First-principles data

Task: estimate the LDA result for α-NiS in P63/mmc (+2.4% biaxial strain in the (11-20) plane).
Answer: lowest optical phonon at the zone centre (negative if imaginary) 63.51 cm⁻¹

Task: estimate the PET-OMAD-S (machine-learned potential) result for rhombohedral TiMg₂GeO₆ in R3 (-1% isotropic strain within the (0001) plane).
Answer: energy relative to the unstrained cell 2.460 meV/atom and mean in-plane stress, positive in tension -3.995 GPa

Q: What does PBE give for rhombohedral GaBSb₂ in R3m?
A: The volume is 23.9 Å³/atom.

Q: What does PBEsol give for orthorhombic Sn₂ZrPb₃O₉ in Amm2?
A: The density is 8.630 g/cm³, the mean distance to the nearest neighbour is 2.105 Å, the lattice constant a is 4.108 Å, the lattice constant b is 17.41 Å, the lattice constant c is 5.889 Å and the mean distance from the Sn site to its first shell of neighbours is 2.061 Å.

Q: What does CHGNet 0.3.0 (machine-learned potential) give for cubic In₄AsN₃ in P-43m (uniaxial [001] strain of +1.5%)?
A: The energy relative to the unstrained cell is 0.314 meV/atom and the uniaxial stress, positive in tension is 0.331 GPa.

Q: What does vdW-DF-C09 give for hexagonal MoSnS₄ in P-6m2 (remark: doubtful: the gap is so narrow that the bands may be crossed or inverted)?
A: The calculated band gap is 0.02 eV.

Q: What does r2SCAN+rVV10 give for trigonal PtCrSe₄ in P-3m1?
A: The magnetic moment is 0.41 μB/atom.

Task: estimate the rSCAN result for GeSi3O8 in Cmmm (remark: doubtful: it includes the strain energy of another functional's geometry).
Answer: formation energy -2.56 eV/atom

Task: estimate the PBEsol result for WTa2 in P-3m1.
Answer: density of states within about 0.2 eV of the Fermi level 1.102 states/eV per atom

Task: estimate the PBEsol result for monoclinic Ni₂Co₃Si₁₀ in C2/m (remark: doubtful: it includes the strain energy of another functional's geometry).
Answer: formation energy -0.54 eV/atom

Q: What does r²SCAN give for rutile ZnF₂ (+3% axial strain along [001] at fixed cross-section) (remark: doubtful)?
A: The hole mass (harmonic mean over directions) is 1.715 m_e.

Task: estimate the LDA result for Ag3AsS3 in R3c.
Answer: hole mass (harmonic mean over directions) 0.470 m_e